Simulation summary

| crystal | symmetry | case | method | remark | result |
|---|---|---|---|---|---|
| hexagonal VNb₃N₄ | P6̄m2 | lattice fixed to that of VW₃N₄ | DFT (LDA) | - | density of states N(E) averaged over approximately EF ± 0.2 eV 0.132 states/eV per atom |
| MgCNi3 | Pm-3m | -1.2% biaxial strain in the (001) plane | revPBE | - | density of states N(E) averaged over approximately EF ± 0.2 eV 0.905 states/eV per atom; strain energy 2.985 meV per atom; avg. in-plane stress (+ = tension) -3.788 GPa |
| hexagonal titanium(II) oxide | P6̄m2 | - | DFT-PBEsol | doubtful | density of states N(E) averaged over approximately EF ± 0.2 eV 0.032 states/eV per atom |
| cubic rhenium(VI) oxide | - | -2.25% uniaxial strain parallel to [110] | DFT (r2SCAN) | doubtful | density of states N(E) averaged over approximately EF ± 0.2 eV 0.212 states/eV per atom |
| CuAl2-type AgIn₂ | - | biaxially strained by +1% in the (001) plane | AM05 | - | density of states N(E) averaged over approximately EF ± 0.2 eV 0.404 states/eV per atom; avg. in-plane stress (+ = tension) 1.134 GPa |
| hexagonal close-packed calcium metal | - | relaxed from hcp | DFT (LDA) | - | density of states N(E) averaged over approximately EF ± 0.2 eV 1.190 states/eV per atom; Fermi velocity averaged over the Fermi surface 2.844 10⁵ m/s; Drude ħω_p (rms average over x, y and z) 2.846 eV; Drude ħω_p (ab-plane component) 2.596 eV; bare c-axis plasma frequency ωp,c 3.289 eV; direction-averaged ρλ 22.26 10⁻¹⁶ Ω m² |
| trigonal TaTiSi | P3m1 | - | WC | - | density of states N(E) averaged over approximately EF ± 0.2 eV 0.868 states/eV per atom; Fermi velocity averaged over the Fermi surface 3.163 10⁵ m/s |
| B2 ZrRu | Pm-3m | - | PBE+SOC | - | density of states N(E) averaged over approximately EF ± 0.2 eV 0.311 states/eV per atom; Fermi velocity averaged over the Fermi surface 6.968 10⁵ m/s |
| A15 V3Sn | Pm-3n | - | LDA (VWN) | - | density of states N(E) averaged over approximately EF ± 0.2 eV 1.486 states/eV per atom |
| body-centered cubic columbium | - | -3% uniaxial strain parallel to [110] | PW91 | - | density of states N(E) averaged over approximately EF ± 0.2 eV 1.488 states/eV per atom; Fermi velocity averaged over the Fermi surface 5.627 10⁵ m/s |
| B2 rhodium aluminide | Pm3̄m | pressure: 6 GPa | rev-vdW-DF2 | - | density of states N(E) averaged over approximately EF ± 0.2 eV 0.247 states/eV per atom; Fermi velocity averaged over the Fermi surface 5.707 10⁵ m/s |
| tetragonal Hf₂Li | I4/mmm | - | DFT-PBEsol | - | density of states N(E) averaged over approximately EF ± 0.2 eV 0.556 states/eV per atom; Fermi velocity averaged over the Fermi surface 4.179 10⁵ m/s; G_VRH 30.90 GPa; Hill Young's modulus EH 76.30 GPa; single-crystal elastic constant C11 149.9 GPa; single-crystal elastic constant C12 19.59 GPa |
| D022 tantalum trialuminide | - | pressure: 3 GPa | DFT (r2SCAN) | - | density of states N(E) averaged over approximately EF ± 0.2 eV 0.130 states/eV per atom |
| HfNbCN | P3m1 | - | DFT-PBEsol | - | density of states N(E) averaged over approximately EF ± 0.2 eV 0.175 states/eV per atom; Fermi velocity averaged over the Fermi surface 4.795 10⁵ m/s; G_VRH 165.7 GPa; Hill Young's modulus EH 417.6 GPa; single-crystal elastic constant C11 551.2 GPa; single-crystal elastic constant C12 172.3 GPa |
| orthorhombic NbWAl₆ | Cmmm | - | DFT (r2SCAN) | - | density of states N(E) averaged over approximately EF ± 0.2 eV 0.332 states/eV per atom; G_VRH 102.8 GPa; Hill Young's modulus EH 250.4 GPa; Poisson's ratio from the Hill-averaged bulk and shear moduli 0.218; isotropic aggregate VP 6.916 km/s; transverse acoustic velocity vT in polycrystalline form 4.154 km/s |
| tetragonal Ti₂NbCN₂ | I4mm | - | SCAN | - | density of states N(E) averaged over approximately EF ± 0.2 eV 0.303 states/eV per atom |
| ZrAg2Zn | Fm-3m | - | DFT-PBEsol | - | density of states N(E) averaged over approximately EF ± 0.2 eV 0.359 states/eV per atom; Fermi velocity averaged over the Fermi surface 5.748 10⁵ m/s; G_VRH 26.49 GPa; Hill Young's modulus EH 74.21 GPa; single-crystal elastic constant C11 135.2 GPa; single-crystal elastic constant C12 119.8 GPa |
| trigonal HfMoC | P3m1 | - | DFT-PBE | - | density of states N(E) averaged over approximately EF ± 0.2 eV 0.658 states/eV per atom; Fermi velocity averaged over the Fermi surface 2.180 10⁵ m/s |
| cubic strontium | Im3̄m | - | DFT (r2SCAN) | - | density of states N(E) averaged over approximately EF ± 0.2 eV 1.215 states/eV per atom; Fermi velocity averaged over the Fermi surface 2.994 10⁵ m/s |
| hexagonal zirconium boride | P6/mmm | lattice fixed to that of TaB₂ | DFT-PBE | - | density of states N(E) averaged over approximately EF ± 0.2 eV 0.100 states/eV per atom; Drude ħω_p (rms average over x, y and z) 4.597 eV; Drude ħω_p (ab-plane component) 4.713 eV; bare c-axis plasma frequency ωp,c 4.355 eV; direction-averaged ρλ 21.99 10⁻¹⁶ Ω m²; ab-plane ρ × λ 20.65 10⁻¹⁶ Ω m² |
| nickeline (nickel monoarsenide) | P6₃/mmc | biaxially strained by +2% in the (0001) plane | DFT (LDA) | - | density of states N(E) averaged over approximately EF ± 0.2 eV 0.599 states/eV per atom; Fermi velocity averaged over the Fermi surface 5.249 10⁵ m/s; strain energy 8.203 meV per atom; avg. in-plane stress (+ = tension) 4.845 GPa |
| monteponite (cadmium monoxide) | - | pressure: 8 GPa | DFT-PBEsol | - | density of states N(E) averaged over approximately EF ± 0.2 eV 0.037 states/eV per atom |
| A15 V3Si | Pm-3n | at 12 GPa | DFT (r2SCAN) | - | density of states N(E) averaged over approximately EF ± 0.2 eV 1.386 states/eV per atom |
| cubic LaPt₂ | Fd3̄m | lattice fixed to that of YPt₂ | DFT-PBEsol | - | density of states N(E) averaged over approximately EF ± 0.2 eV 0.365 states/eV per atom; Drude ħω_p (rms average over x, y and z) 3.098 eV; direction-averaged ρλ 22.70 10⁻¹⁶ Ω m² |